Calculated properties

* high-pressure clinoenstatite (magnesium metasilicate), N(O), site 8f at 0.15 0.44 0.58, in the growth that favours it most: r2SCAN with HSE06 band edges (remark: further charges may be stable) formation energy for EF in the middle of the band gap 1.47 eV
* LaV2O6(IO3) (Pbcm), vanadium-on-La antisite, in equilibrium with the phases into which the crystal would decompose: r2SCAN with HSE06 band edges formation energy for EF in the middle of the band gap 2.83 eV
* Sc2WO6 (P42/mnm), Sc on W's site, in the growth that favours it most: r2SCAN with HSE06 band edges (remark: further charges may be stable) formation energy for EF in the middle of the band gap 2.34 eV
* indium titanate (Pnma), In(i), in the growth that favours it most: r2SCAN with HSE06 band edges (remark: further charges may be stable) formation energy for EF in the middle of the band gap -0.44 eV
* NbO2 (P21/c), Cl on O's site, site 4e at 0.4 0.2 0.61, in the growth that favours it most: r2SCAN with HSE06 band edges formation energy for EF in the middle of the band gap 1.72 eV
* ordered Hf0.75Zr0.25O2 (P-1), Nb(Zr), in the growth that favours it most: r2SCAN with HSE06 band edges formation energy for EF in the middle of the band gap -0.66 eV
* Ga4SiO8 (C2/m), Mg(Ga), site 4i at 0.24 0 0.64, in the growth that favours it most: r2SCAN with HSE06 band edges (remark: further charges may be stable) formation energy for EF in the middle of the band gap 0.71 eV
* Zn3Mo2O9 (P2_1/m), Nb(Mo), site 2e at 0.83 0.25 0.28, in the growth that favours it most: r2SCAN with HSE06 band edges (remark: further charges may be stable) formation energy for EF in the middle of the band gap 1.12 eV
* monoclinic yttrium(III) oxide (C2/m), Ca(Y), site 4i at 0.19 0 0.14, in the growth that favours it most: r2SCAN with HSE06 band edges formation energy for EF in the middle of the band gap -0.40 eV
* magnesium orthosilicate (Cmc2_1), Ho(Mg), site 4a at 0 0.11 0, in the growth that favours it most: r2SCAN with HSE06 band edges formation energy for EF in the middle of the band gap 0.06 eV
* strontium hexafluorozirconate (Cmme), Ta(Zr), in the growth that favours it most: r2SCAN with HSE06 band edges formation energy for EF in the middle of the band gap -1.33 eV
* Sr5Ga6O14 (P2_1/c), Ga(Sr), site 4e at 0.16 0.09 0.47, in the growth that favours it most: r2SCAN with HSE06 band edges formation energy for EF in the middle of the band gap 1.03 eV
* kyanite-type Al2GeO5 (P-1), Co on Al's site, site 2i at 0.04 0.32 0.3, in the growth that favours it most: r2SCAN with HSE06 band edges formation energy for EF in the middle of the band gap 0.19 eV
* Ba2Y2O5 (C2/m), Y(Ba), in the growth that favours it most: r2SCAN with HSE06 band edges (remark: further charges may be stable) formation energy for EF in the middle of the band gap -0.58 eV
* magnesium peroxide (Pa-3), F(O), in equilibrium with the phases into which the crystal would decompose: r2SCAN with HSE06 band edges (remark: further charges may be stable) formation energy for EF in the middle of the band gap 0.61 eV
* double perovskite Ba2ScSbO6, W(Sb), in the growth that favours it most: r2SCAN with HSE06 band edges formation energy for EF in the middle of the band gap -0.35 eV